1. Zn in fcc Rh at the Σ = 11 symmetric tilt boundary, GB plane (113), rotation axis [1-10], solute concentration at the boundary of 1 atom/0.84 nm²: GGA-PBEsol (remark: the same calculation in r2SCAN missed its lab check) solute binding energy at the most stable site relative to a substitutional site in bulk Rh, negative if bound -0.16 eV